First-principles data

- Cu3Sn, (111) film, about 9 Å thick, with Al for the outermost Sn: r²SCAN WF 4.84 eV
- tetragonal VMo2(001) surface [I4/mmm, tetragonal], 4.6 Å film: GGA-PBEsol WF 4.02 eV
- BaMnFeP2, (100) film, about 8 Å thick: r²SCAN (remark: doubtful) WF 3.47 eV
- hexagonal Mg2Si(10-10) surface [P-62m, hexagonal], 12.2 Å film: r2SCAN+rVV10 WF 3.65 eV
- Pd4Cu3In2 [C2/m], (010) surface, 8.1 Å film: HSE WF 4.40 eV
- monoclinic PtPdTe4(110) surface [C2/m, monoclinic], 7.9 Å film: GGA-PBEsol WF 4.73 eV
- hexagonal ScAuSn(10-10) surface [P63mc, hexagonal], 3.9 Å film: AM05 WF 4.22 eV
- MgFe2 [P63/mmc], (10-10) surface, 4.1 Å film: WC WF 3.51 eV
- tetragonal SrVCoP2(100) surface [I-4m2, tetragonal], 7.6 Å film: r²SCAN (remark: doubtful) WF 3.77 eV
- Fe2Pd3Ni, (100) film, about 12 Å thick ({112} on the underlying tetragonal axes), with Mn for the outermost Fe: GGA-PBEsol WF 4.34 eV
- hexagonal Ti6GeSi2(10-10) surface [P-62m, hexagonal], 5.9 Å film: r²SCAN WF 4.06 eV
- Ti2Pd, (101) film, about 12 Å thick, with Mg for the outermost Ti: WC WF 2.87 eV
- hexagonal LiCo6Ge6(10-11) surface [P6/mmm, hexagonal], 11.2 Å film: GGA-PBEsol WF 4.92 eV
- V11Mo [Immm], (001) surface, 6.3 Å film: r²SCAN WF 4.90 eV
- tetragonal Ag4Al5(100) surface [I4/mmm, tetragonal], 4.3 Å film: r²SCAN WF 4.32 eV
- AgZn4 [C2/m], (001) surface, 11.6 Å film: r2SCAN+D4 WF 4.18 eV